{"formula": "Cr3BO6", "sg": "Pnma", "xc": "r²SCAN+U", "F_vib(50 K) [meV/atom]": 92, "F_vib(100 K) [meV/atom]": 92, "F_vib(200 K) [meV/atom]": 88, "F_vib(298 K) [meV/atom]": 79, "F_vib(600 K) [meV/atom]": 19, "F_vib(1000 K) [meV/atom]": -111}
{"formula": "CoIn2GeO6", "sg": "R3", "case": "T/K = 300", "xc": "r²SCAN+U", "a-axis lattice thermal conductivity [W m-1 K-1]": 9.6, "LTC along the b-axis [W m-1 K-1]": 9.6, "c-axis lattice thermal conductivity [W m-1 K-1]": 9.4}
{"formula": "Ca2ScNbO6", "sg": "P21/c", "case": "electrons", "xc": "r²SCAN with spin–orbit coupling", "thermoelectric power (TEP) at 300 K with doping of 1e+18 per cubic centimetre [μV K⁻¹]": -538, "thermoelectric power (TEP) at 300 K with doping of 1e+19 per cubic centimetre [μV K⁻¹]": -346, "thermoelectric power (TEP) at 300 K with doping of 1e+20 per cubic centimetre [μV K⁻¹]": -199, "thermoelectric power (TEP) at 300 K with doping of 1e+21 per cubic centimetre [μV K⁻¹]": -106}
{"formula": "BaCaSn", "sg": "Pnma", "case": "positive charge carriers (holes)", "xc": "r²SCAN with spin–orbit coupling", "remark": "The undoped crystal's own electrons and holes change the coefficient by 10 μV/K or more up to 10¹⁹ per cm³ at 600 K and up to 10²⁰ at 900 K, and the second set's often at heavier doping and lower temperature too. Those values, of which some even have their sign reversed, hang on the gap, and on giving electrons and holes the same relaxation time. r2SCAN usually makes a gap too narrow. HSE06 gives these bands a gap of 0.57 eV", "peak τ-scaled power factor σS²/τ at 300 K [×10¹⁰ W/(m K² s)]": 8.4, "peak τ-scaled power factor σS²/τ at 600 K [×10¹⁰ W/(m K² s)]": 16, "peak τ-scaled power factor σS²/τ at 900 K [×10¹⁰ W/(m K² s)]": 21}